{"compound": "Al in place of Ga at the interface of Pt(311) on GaN(10-10)", "system": "2.02×10¹⁴ per cm²", "method": "HSE06", "remark": "an idealized interface; the same calculation in r2SCAN failed its lab check on Si and Ge", "relative energy (Ga site in bulk-like GaN vs. main interface site) [eV]": 0.08, "solute energy measured from the principal interface site (substitutional for Ga, third GaN atomic plane) [eV]": 0.06, "site energy when replacing gallium in the second atomic layer of GaN, with the main interface site taken as zero [eV]": 0.00}